First-principles data

Ti$_5$VSb$_2$ (space group P$\bar{4}$m2, tetragonal), pair: Ti V by PET-OMATPES, in a cluster expansion on structures that the potential relaxed and DFT didn't → cluster-expansion antisite content at 1000 K based on a machine-learning force field 83.3 %, E$_{ord}$ (MLIP-CE) -2 meV atom⁻¹